Formula & Symmetry & System & Method & Remark & Result \\
\hline
MgBe2F6 & Ibam & - & HSE06 & - & computed band gap 9.6 eV \\
Tl3Ba7F23 & P-3 & - & r²SCAN & - & computed band gap 3.5 eV \\
HfNi6InGa6 & R-3m & - & r2SCAN+rVV10 & - & density 8.91 g/cm³; energy above competing phases 164 meV/atom; cohesive energy 4.37 eV/atom; states at Fermi level 0.40 per eV per atom \\
W5Mo11 & Pm & - & r²SCAN & - & magnetic moment 0.0 μB per atom \\
Th4Ir3(321) surface & I-43d & - & r²SCAN & - & surface energy 1.2 J/m² \\
Lu2Th(CN2)5 & Pmmm & - & r²SCAN & - & shear modulus 22 GPa; Young's modulus 61 GPa \\
Mg2NiZn3(10-11) surface & R-3m & - & r²SCAN & on the NiZn2 side of (10−11), next to Ni & barrier to splitting adsorbed H2 in r2SCAN 0.07 eV; transition-state energy for splitting H2 in r2SCAN -0.30 eV; energy of H2's fragments side by side in r2SCAN -0.55 eV \\
Sc7O3N4(0001) surface & R-3m & - & r²SCAN & - & surface energy 1.9 J/m² \\
Ta3VAsP3 & Pmm2 & - & GGA-PBEsol & - & density 10.39 g/cm³; energy above competing phases 15 meV/atom; states at Fermi level 0.06 per eV per atom \\
TaNb3Co2Si4 & Pmm2 & - & r²SCAN & the magnetic order is undecided & magnetic moment 0.1 μB per atom \\
Ti3S & Cmcm & - & r²SCAN & - & magnetic moment 0.0 μB per atom \\
Na2Ca11Mg21Ga2O36 & P3m1 & - & PBE0 & - & energy above competing phases 96 meV/atom \\
YSbCl3 & P-3 & - & DD-r2SCANH with spin-orbit coupling & - & excess of the least direct gap over the band gap by DD-r2SCANH 0.00 eV \\
HfZr3O8 & P-42m & - & HSE06 & - & computed least direct gap 5.90 eV \\
Cu24Al7Sn & Fm-3m & - & r²SCAN & - & volume 12 Å³ per atom \\
zirconium disilicide & P6_222 & reaction: uptake_O2 & the RPA on a reaction (on r2SCAN's orbitals, with some energies from r2SCAN+rVV10) & from its rivals & energy given off on taking up O2 by the RPA 9.26 eV per molecule \\
Fe6Ga5 & C2/m & (20-1) surface & r²SCAN & - & work function 4.2 eV \\
Au5Zn(130) surface & Cmmm & - & r²SCAN & - & work function 4.9 eV \\
KSr7Bi3Te3 & R3 & (3-1-21) surface & r2SCAN+rVV10 & - & surface energy 0.6 J/m² \\
Zr8O3N6 & R-3m & - & r²SCAN & - & volume 12 Å³ per atom \\
CsIr2Si2 & I4/mmm & - & r2SCAN+rVV10 & - & shear modulus 35 GPa; Young's modulus 86 GPa \\
KBi3O5 & Pc & - & GGA-PBEsol & - & formation energy -1.3 eV per atom \\
KAg2TaS4 & Ama2 & - & r²SCAN & - & formation energy -0.9 eV per atom \\
Pt2Ti13N12(01-19) surface & P-3m1 & - & r²SCAN & - & surface energy 1.5 J/m² \\